formula; symmetry; system; functional; bulk modulus [GPa]
CuNaS2; No. 12; -; r²SCAN; 38
Zn7O6S; P63; -; r²SCAN; 135
Mn2YH; No. 12; -; GGA-PBEsol; 99
wurtzite-derived orthorhombic SnZnN2; No. 33; -; r²SCAN; 151
Re3Mo3InTe8; No. 146; -; r2SCAN+rVV10; 53
MgP4Te; No. 31; -; r2SCAN+rVV10; 32
VAuCu2Se4; No. 112; -; r²SCAN; 38
Re2Tb; No. 194; -; r²SCAN; 213
CdAg2GeTe4; No. 82; -; r2SCAN+rVV10; 46
Co2VTiSb2; No. 122; -; r²SCAN; 142
Cu3Y; No. 59; NSP calculation; r²SCAN; 92
Ga8CoZr2; No. 123; -; r²SCAN; 112
RhInO3; No. 148; -; r²SCAN; 200
Al4GaNb; No. 182; -; r²SCAN; 116
TaIr; P4/mmm; -; r²SCAN; 297
WMgNa4O6; No. 5; -; r²SCAN; 91